First-principles data

compound  space group  system  experiment  functional  remark  result
Fe3CoNi4  No. 12  -  -  EAM (force field)  -  modulus of rigidity (Hill average) 58.90 GPa; aggregate Young's modulus Y (VRH) 156.2 GPa; Poisson's ratio from the Hill-averaged bulk and shear moduli 0.327; polycrystalline P-wave velocity 5.176 km/s; transverse elastic wave velocity in the polycrystal 2.627 km/s; Debye temperature from elastic constants 391.6 K
C16H28N2O2Zn  No. 5  -  -  r²SCAN+D3(BJ)  -  formation energy -0.25 eV per atom
Li7Cu  No. 65  -  -  DFT-LDA  -  D(E) averaged from about 0.2 eV below to about 0.2 eV above E_F 0.393 states/eV per atom
Cu2CoGaSe4  No. 42  spins up-up-down  -  AM05  -  magnetic moment 0.11 μ_B/atom
PtPd2NiGe4  Pm  -  -  HSE  -  D(E) averaged from about 0.2 eV below to about 0.2 eV above E_F 0.220 states/eV per atom
Ba3Ti2O3S4  No. 173  -  -  r²SCAN+rVV10  -  CBM effective mass 2.53 mₑ
UPd2Ga3  No. 191  -  -  GGA-PBEsol  not the ground state  magnetic moment 0.37 μ_B/atom
TiNiCuAl  No. 164  -  -  r²SCAN  -  D(E) averaged from about 0.2 eV below to about 0.2 eV above E_F 0.477 states/eV per atom
Mg2SnS4  No. 36  -  Mg2SnS4 (orthorhombic, Pnma): band gap = 2.05 eV (approximate)  r²SCAN0  -  calculated VBM–CBM gap 2.51 eV
Pt3Te2  No. 155  -  -  GGA-PBEsol  -  average volume per atom 20.8 Å³ per atom
AgAuIn8  C222  -  -  r²SCAN  -  formation energy -0.09 eV per atom
W8Pt  No. 139  -  -  BLYP  -  calculated VBM–CBM gap 0.00 eV
Au2Ag2Ga  No. 15  -  -  SG4  -  D(E) averaged from about 0.2 eV below to about 0.2 eV above E_F 0.323 states/eV per atom
Cs2LiCrH6  No. 164  -  -  WC  without LO-TO splitting  top zone-centre optical mode 1496 1/cm
SrMoWS6  No. 12  -  -  GGA-PBEsol  -  average volume per atom 22.9 Å³ per atom
InGaAl3Sb5  No. 8  +1.6% biaxial strain in the (001) plane  -  GAM  -  strain energy E_s 3.520 meV per atom; mean in-plane stress σ_∥ (positive = tensile) 1.135 GPa